According to r²SCAN, RbBiO3 (Pnma) has a calculated direct band gap of 1.04 eV. At the r²SCAN level, Mo3ZnSi5 (Fdd2) shows a crystal density of 6.68 g/cm^3, an energy relative to competing phases of 80 meV/atom, a crystal binding energy relative to isolated atoms of 4.96 eV/atom and a total DOS at the Fermi energy of 0.37 per eV per atom. At the r²SCAN level, a (001) slab of orthorhombic ScTaGe (Pnma) shows a surface energy of 1.88 J/m². According to HSE06 with spin-orbit coupling where it matters, at 300 K, CdBeTe2 (Pmc21) has a hole density-of-states effective mass (HSE06) of 0.41 m_0. According to rev-vdW-DF2, a (011̄2) slab of trigonal tin ditelluride (P3̄m1) has an E_vac − EF of 5.01 eV. At the r²SCAN+rVV10 level, orthorhombic Sn(OH)F (P2₁2₁2₁) shows a hole self-trapping energy of 0.22 eV and an energy of the self-trapped hole level above the valence band maximum of 1.35 eV. At the r²SCAN level, kagome iron monostannide shows a net magnetic moment μ of 1.20 Bohr magnetons per atom. At the r²SCAN level, a (101) slab of tetragonal ZrInAl₂ (P4/mmm) shows an E_vac − EF of 4.04 eV. At the r²SCAN level, monoclinic NaWO₃ (C2/m) shows a bulk modulus B0 of 185 GPa. At the r²SCAN+rVV10 level, hexagonal silicon diiodide (P6₃/m) shows a bulk modulus B0 of 7 GPa. At the r²SCAN level, monoclinic Li₂NbPN₄ (Pc) shows an average volume per atom of 11.3 Å³ per atom. According to HSE06, cubic ScPdAs (F4̄3m) has a calculated energy band gap of 0.76 eV. At the r²SCAN level, a (110) slab of triclinic Cs₃LuH₆ (P1̄) (remark: about 1.1 eV more on a face of like energy) shows an ionization potential (semilocal DFT) of 3.67 eV and a semilocal EA of 0.44 eV. According to GGA-PBEsol, rhombohedral Pb₃CuRu₄O₁₄ (R3̄m) has a modulus of rigidity (G) of 88 GPa and a Young's modulus E of 226 GPa. At the r²SCAN level, the (011) surface of Ta6Mo5Pt (Immm) shows a surface energy of 3.17 J/m². At the r²SCAN+rVV10 level, monoclinic Ga₂AlP₃HCl (C2/m) shows a net magnetic moment μ of 0.00 Bohr magnetons per atom. At the r²SCAN level, monoclinic K₂(NO₂)(NO₃) (P2₁/m) shows an average volume per atom of 16.8 Å³ per atom. At the r²SCAN+U level, TlCu3Ni3Ga(P2O7)4 (P1) shows a bulk modulus B0 of 90 GPa. At the r²SCAN level, DyPaO4 (I41/a) shows a crystal density of 9.81 g/cm^3 and an energy relative to competing phases of 12 meV/atom. According to HSE06, monoclinic ordered Mg₁.₅Zn₇.₅GeF₂₀ (Pm) has a calculated energy band gap of 4.84 eV. According to HSE06, SrBePF (P4/nmm) (remark: or more) has a maximum effective mass of holes over all directions with the HSE06 hybrid functional of 50 m_0. At the r²SCAN level, orthorhombic CoIr₂ (Immm) shows an average volume per atom of 13.2 Å³ per atom. According to r²SCAN, TaNi13Pd2Al4 (P42/m) has a crystal density of 9.01 g/cm^3, an energy relative to competing phases of 45 meV/atom, a crystal binding energy relative to isolated atoms of 4.97 eV/atom and a total DOS at the Fermi energy of 0.57 per eV per atom. According to r²SCAN+U, monoclinic SrBi₂O₄ (C2/m) has a ΔEf of -1.90 eV/atom. At the r²SCAN level, CaCu2O2 (I41/amd) shows a crystal density of 5.07 g/cm^3, an energy relative to competing phases of 71 meV/atom and a crystal binding energy relative to isolated atoms of 4.65 eV/atom. According to r²SCAN, rhombohedral neodymium aluminum oxide (R3̄c) has a bulk modulus B0 of 209 GPa. At the r²SCAN+rVV10 level, tetragonal thallium cyanamide (I4/mmm) shows an average volume per atom of 20.0 Å³ per atom. At the r²SCAN+U level, monoclinic La₂CoHfO₆ (P2₁/c) shows a calculated energy band gap of 3.28 eV. At the r²SCAN+rVV10 level, trigonal Bi₁₆Te₂₃ (P3̄m1) shows a degree of elongation of the equilibrium particle shape of 1, an equilibrium morphology flatness of 2.54, a Wulff area fraction of the main facet family of 50 %, a Wulff-shape surface energy Σγ_hkl A_hkl/ΣA_hkl of 0.28 J/m², an energy of formation for a particle 5 nanometres in size of -0.143 eV/atom and a sphericity of the Wulff shape of 0.78. At the r²SCAN+U+rVV10 level, CuTc2O8 (P-1) shows a largest local moment of 0.74 Bohr magnetons, a μ_0M_s of 0.00 T and a lowest energy among non-FM spin configurations, referenced to FM of -3 meV per magnetic atom. At the r²SCAN level, orthorhombic TaNiBe (Imma) shows a ΔEf of -0.28 eV/atom. At the r²SCAN level, tetragonal CaY₂O₂ (I4/mmm) shows a crystal density of 3.15 g/cm^3, a crystal binding energy relative to isolated atoms of 5.71 eV/atom and a total DOS at the Fermi energy of 0.57 per eV per atom.